Simulation summary

[r²SCAN+rVV10] NH₃ on Si(111) terminated by one OH group per surface Si atom, adsorbed as the whole molecule, 0.87 per square nanometre (remark: not checked against measurements; an idealized termination): electronic adsorption energy ΔE_ads, exothermic negative = -0.74 eV
[RPBE-D3//r²SCAN+rVV10] N₂ on an initially clean (10-10) surface of AlN, adsorbed as the whole molecule, 1.08 per square nanometre (remark: not checked against measurements): electronic adsorption energy ΔE_ads, exothermic negative = -0.37 eV